Task: estimate the r²SCAN+D3(BJ) result for In4OSTe4 (#44).
Answer: heat of formation -0.50 eV atom⁻¹